Simulation summary

Within GLLB-SC, Mg2ZnO3 (space group I4/mmm, No. 139) (biaxial ε∥ = -1.6%, (001) plane) is found to have an average electron effective mass of 0.35 m0.